According to DFT-HSE06, Mg6Ir2Ag(11-20) (P-3m1) (6.8 Å film) (remark: doubtful: it includes the strain energy of another functional's geometry) has a surface energy γ of 1.1 J/m2.

According to vdW-DF2, the (010) surface of NiCu5 (Amm2) (6.3 Å film) (remark: doubtful: it includes the strain energy of another functional's geometry) has a surface energy γ of 1.1 J/m2.

At the PET-OMat-S (machine-learned potential) level, ThCd2(11-20) (P6/mmm) (5.0 Å film) shows a surface energy γ of 0.8 J/m2.

According to DFT-HSE06, CaIrCoSi2(100) (I-4m2) (4.0 Å film) (remark: doubtful: it includes the strain energy of another functional's geometry) has a surface energy γ of 1.6 J/m2.

At the r²SCAN+D3(BJ) level, MgYCuP2(11-20) (P3m1) (8.0 Å film) shows a surface energy γ of 1.4 J/m2.

At the SevenNet-0 (machine-learned potential) level, the (10-10) surface of Hf2N (P-3m1) (8.3 Å film) shows a surface energy γ of 2.0 J/m2.

According to DFT-PBEsol, the (10-10) surface of Cs3Cl2Br (P-3m1) (12.8 Å film) has a surface energy γ of 0.3 J/m2.

At the mBEEF level, CaPdZnGa(11-20) (R3m) (8.7 Å film) (remark: doubtful: it includes the strain energy of another functional's geometry) shows a surface energy γ of 1.0 J/m2.

At the DFT-PBEsol level, the (110) surface of CsCl-type CsH (Pm-3m) (15.8 Å film) shows a surface energy γ of 0.2 J/m2.

At the r²SCAN+SOC level, the (010) surface of Hf3Pt2PdZnIn2 (Amm2) (19.3 Å film) (remark: doubtful: it includes the strain energy of another functional's geometry) shows a surface energy γ of 1.8 J/m2.

At the DFT-PBEsol level, Ni2Cu(101) (I41/amd) (10.3 Å film) shows a surface energy γ of 2.5 J/m2.

According to DFT-r2SCAN, Ni3Fe(100) (P4/nmm) (4.9 Å film) has a surface energy γ of 2.5 J/m2.

According to DFT-HSE06, the (0001) surface of Fe3Si (P63/mmc) (4.1 Å film) (remark: doubtful: it includes the strain energy of another functional's geometry) has a surface energy γ of 1.6 J/m2.

At the DFT-PBEsol level, GaTaO4(001) (C2/m) (6.4 Å film) shows a surface energy γ of 0.5 J/m2.

At the r²SCAN+rVV10 level, MoCoNi2Si5(010) (Imm2) (7.6 Å film) (remark: doubtful: it includes the strain energy of another functional's geometry) shows a surface energy γ of 1.9 J/m2.

According to DFT-PBEsol, Cr2InCl6(11-20) (P-31m) (6.2 Å film) has a surface energy γ of 0.2 J/m2.